AlRuVO5 in P2/c / r²SCAN+U / density 5.39 g/cm³ / energy above competing phases 72 meV/atom / states at Fermi level 0.18 per eV per atom